Simulation summary

r2SCAN+rVV10 run on In2AgLiS4 [#82] finished: cell volume per atom = 23.4 A^3/atom
DFT-r2SCAN run on PtNiS2 [#53] finished: cell volume per atom = 17.2 A^3/atom
DFT-r2SCAN run on Be4Sr3BaSi4 [#164] finished: cell volume per atom = 22.3 A^3/atom
r2SCAN+U run on NbCr2Y4SbO14 [#12] finished: cell volume per atom = 12.0 A^3/atom
DFT-r2SCAN run on Cr2VGe [#225] finished: cell volume per atom = 13.0 A^3/atom
rev-vdW-DF2 run on nitrogen trifluoride [#160] finished: cell volume per atom = 16.3 A^3/atom
r2SCAN+rVV10 run on Bi4Te [#8] finished: cell volume per atom = 35.0 A^3/atom
rev-vdW-DF2 run on BiAsSe2S [#160] finished: cell volume per atom = 25.0 A^3/atom